Simulation summary

[r2SCAN+rVV10] hydroxylated wz-ZnO(0001) (5.6 μ-OH nm⁻²), Zr atom (in Cl3Zr; bonded to 3 Cl, and to 2 O of the surface) of the adsorbed product of the step O-H* + ZrCl4 → O-ZrCl3* + HCl, θ = 0.92 nm⁻² (remark: the slab has an unscreened polarization field; the product may have lower forms): shortest bond length Zr-Cl = 2.38 Å, longest bond length Zr-Cl = 2.65 Å, shortest bond length Zr-O (to the surface) = 1.83 Å, longest bond length Zr-O (to the surface) = 2.05 Å, height above the adsorbate-free surface's top heavy atom = 1.5 Å